Within DFT-HSE06, a (100)-oriented NiLaSrO4 surface [I4mm] (d_slab = 3.8 Å) is found to have a largest atomic spin magnetic moment of 0.901 μ_B.